r2SCAN+rVV10 run on iridium cluster (n = 3) on a bare monoclinic-phase WO₃(001) substrate, most stable flat-lying geometry finished: shortest Ir-Ir distance within the cluster = 2.33 Å, shortest distance to a surface O atom = 1.91 Å, net Bader charge on the cluster = 0.99 e, net Hirshfeld spin moment on the cluster = 1.9 μB, adhesion energy against the free cluster frozen in this shape (positive if bound) = 5.72 eV